1. (100) Ba8Mg surface in I4/mmm, tetragonal, film thickness 14.2 Å: PET-OMat-S (machine-learned potential) specific surface energy 0.2 J/m^2
2. Ni4Ga3Ge in R3, rhombohedral, neutral gallium on the nickel site (Ga_Ni) (next to 6 Ga, 1 Ge and 6 Ni), 32-atom simulation cell, with respect to the elemental phases: HSE06 (remark: doubtful: it includes the strain energy of another functional's geometry) defect formation enthalpy ΔHf 2.2 eV
3. (010) LaSb2 surface in P21/c, monoclinic, film thickness 14.5 Å: HSE06 (remark: doubtful) work function Φ 3.7 eV
4. HgHI in P1, triclinic: HSE06+D3 atomic volume 31 Å³ per atom
5. LaScTa2O8 in P2: MACE-MPA-0 (machine-learned potential) isotropic shear modulus μ (Hill approximation) 42.46 GPa, E_Hill 115.4 GPa, highest Γ-point phonon frequency of the simulation cell 783.7 cm^-1, alloy formation enthalpy from the P2/c parent compounds LaTaO4 and ScTaO4 45.2 meV per atom, ν_VRH 0.359, longitudinal wave speed cL in a polycrystal 5.224 km s⁻¹
6. Hf2Co6B in P4/mmm, tetragonal: PBEsol+DMFT largest paramagnetic-state d-shell local moment at long times 0.317 Bohr magnetons, largest instantaneous d-shell magnetic moment 1.446 Bohr magnetons
7. (100) In5GaSb6 surface in C2, monoclinic, film thickness 13.7 Å: HSE06 theoretical E_gap 1.0 eV
8. VMoAs4 in Cm, P substituting for As (next to 3 As, 2 Mo and 1 V), 1 in 24: PBEsol average DOS within approximately ±0.4 eV of the Fermi level 0.443 states/eV per atom
9. Sn3Ge4 in C2/m, monoclinic: PET-MAD-S 1.6 (machine-learned potential) incompressibility 50 GPa
10. SrCu2GeS4 in P3221, neutral S vacancy (site 1 of 2), 24-atom cell, from the pure elements: HSE06 (remark: doubtful: it includes the strain energy of another functional's geometry) defect formation enthalpy ΔHf 2.1 eV
11. AuCu3 in I4/mmm, tetragonal, cadmium dopant on a copper site (Cd_Cu) (site 1 of 2), 1 of 24 replaced: vdW-DF3-opt1 (remark: doubtful: it includes the strain energy of another functional's geometry) energy of substitution 0.2 eV
12. Pd8SeS in P-4: PET-MAD-S 1.6 (machine-learned potential) S-wave velocity of the polycrystalline material 1.930 km s⁻¹, θD from elastic constants 260.2 K
13. TaSn2S4Se2, chlorine dopant on a sulfur site (Cl_S) (next to 3 Sn) in a sheet, 1 of 12 replaced: HSE06 work function Φ 5.3 eV
14. ScRh2NiB in P4/mmm, Ru substituting for Rh, 1 in 12: mBEEF average DOS within approximately ±0.4 eV of the Fermi level 0.404 states/eV per atom
15. (110) LaZnAl surface in Pnma, orthorhombic, film thickness 7.9 Å: vdW-DF3-opt1 (remark: doubtful: it includes the strain energy of another functional's geometry) specific surface energy 1.4 J/m^2
16. BaSrAu4 in P6/mmm, (11-20) surface, 4.8 Å film: TASK ionization energy 3.7 eV